Task: estimate the RPBE//rev-vdW-DF2 result for the RuO(OH) adsorbate on Ru(10-15) (remark: the same calculation in rev-vdW-DF2 missed its lab check).
Answer: formation energy referenced to solid Ru and gas-phase H2O and H2 -0.17 eV

Task: estimate the optB88-vdW//rev-vdW-DF2 result for the BN adsorbate on Ir(211) (remark: the same calculation in rev-vdW-DF2 missed its lab check).
Answer: formation energy (gas-phase references: BH3, NH3, H2) -1.85 eV